First-principles data

2H-SiC (P63mc), (10-10) surface, 8.0 Å film, hydrogen-capped / LDA / ionization energy: 5.16 eV
PdNiGeSi (Pmc21, #26) / PBEsol / density of states within about 0.2 eV of the Fermi level: 0.267 states/eV per atom
CdZrO3 (R3c) / PBEsol / hole mass (harmonic mean over directions): 2.267 m_e
MnBi2Se2Te2 (P1) / rVV10 / lattice constant a: 4.250 Å / lattice constant b: 4.257 Å / lattice constant c: 13.54 Å
TaMoN2 (10-10) surface (P-3m1, #164), film 7.4 angstroms in thickness / SevenNet-0 (machine-learned potential) / surface energy: 1.21 J/m²
wurtzite CdS (11-20) surface, film 6.2 angstroms in thickness / MACE-MPA-0 (machine-learned potential) / surface energy: 0.34 J/m²
rhombohedral MoS2, sheet, 3L / PBE+D3(BJ) / mean distance to the nearest neighbour: 2.401 Å / height between the outermost atoms: 15.16 Å / mean spacing of the layers: 6.014 Å
NaBiSSe (11-20) surface (R3m, #160), film 8.2 angstroms in thickness / PBE+D3(BJ) / electron affinity: 3.11 eV
TlSe (101) surface (I4/mcm, #140), film 7.8 angstroms in thickness / PBE / electron affinity: 4.24 eV
Sc2InGaO6 (10-10) surface (P-3m1, #164), film 5.8 angstroms in thickness / HSE06 / computed smallest direct gap: 3.212 eV
ordered Sr0.5Ca0.5Br2 (11-20) surface (R-3m, #166), film 10.4 angstroms in thickness / LDA / ionization energy: 5.69 eV
ScTiN2 (Pmmn), (010) surface, 6.6 Å film / AM05 / computed band gap: 0.00 eV
Fe2CoPd (110) surface (P4/mmm, #123), film 5.8 angstroms in thickness / EAM (force field) / surface energy: 1.74 J/m²
ScAlSb2 (R3m, #160), neutral aluminum antisite on the antimony site (AlSb) (next to 3 Al and 1 Sc), pure-element reservoirs, 28-atom supercell / PET-OMat-S (machine-learned potential) / formation energy: 2.33 eV
LaLuTa2O8 (C2, #5), niobium dopant on a tantalum site (NbTa) (site 1 of 2), 1 of 4 replaced / PBE (remark: doubtful) / substitution energy: 0.39 eV
SnSi9 (I-4m2), Sb substituting for Sn, 1 in 5 / PBEsol / lattice constant a: 3.917 Å / lattice constant c: 27.75 Å / mean distance from the doped site to its 4 nearest neighbours: 2.568 Å / change in volume per atom: -0.232 %